Simulation summary

- adsorbate-free AlN(10-10), reaction GaH(g) → GaH* (adsorption of a growth species), 1.23 nm² surface cell: ωB97M-V//r2SCAN+rVV10 (remark: not checked against measurements) adsorption energy E_ads (negative if bound) -2.28 eV